Formula; Symmetry; Method; Result
KCN4HO5; Cc, no. 9; DFT (r2SCAN); "effective mass of holes in the b direction 5.4 m0; hole effective mass at 14° from the normal to the bc plane 11 m0; hole effective mass at 14° from the c axis 45 m0"
HfCrAgSe4; Imma, no. 74; DFT (r2SCAN); "first-neighbor distance r(Ag–Se) 2.57 Å; first-neighbor distance r(Cr–Se) 2.58 Å; first-neighbor distance r(Hf–Se) 2.67 Å"